Computed values

Ta2NbW5Ge2Si14 [P4mm, tetragonal], far configuration / r²SCAN / density of states within about 0.4 eV of the Fermi energy: 0.218 states/eV per atom / E_int of the pair (< 0 for attraction): -0.018 eV
TaNb2N3 [P-3m1, trigonal], substitutional Bi impurity at the Nb site (BiNb) (site 1 of 2), site fraction 1/16 / HSE / density of states within about 0.4 eV of the Fermi energy: 0.155 states/eV per atom
ScAg2Zn [P4mm, tetragonal], neutral Ag-on-Sc antisite defect (AgSc), simulation box of 32 atoms / GGA-PBEsol / density of states within about 0.4 eV of the Fermi energy: 0.550 states/eV per atom
Mg6Pt5Au [P2/m, monoclinic] / MS-B86bl / density of states within about 0.4 eV of the Fermi energy: 0.234 states/eV per atom
CsCl-type IrAl, substitutional Pb impurity at the Al site (PbAl), doped with 12.5% lead / LDA / density of states within about 0.4 eV of the Fermi energy: 0.549 states/eV per atom
Ti5CuSb2 [I4/mcm] / HSE12 / density of states within about 0.4 eV of the Fermi energy: 0.531 states/eV per atom
V3Ni [Pm-3n, cubic] / BLYP / density of states within about 0.4 eV of the Fermi energy: 1.337 states/eV per atom
Mg2Rh3Si [Cmmm, orthorhombic] / r²SCAN / density of states within about 0.4 eV of the Fermi energy: 0.219 states/eV per atom